First-principles data

compound, symmetry, observed, theory, remark, result
Zr3UC4(100) slab, I4_132, -, r²SCAN, "on (100), with the saddle 0.15 eV below the gas", barrier to splitting gaseous NH3 in r2SCAN 0.00 eV
Si, C2/m, "Si (diamond structure, Fd-3m): cohesive energy = 4.63 eV per atom; Si (phase not stated): density = 2.33 g/cm³ (p+ diffused layer)", r²SCAN, -, density 2.32 g/cm³; energy above competing phases 89 meV/atom; cohesive energy 4.58 eV/atom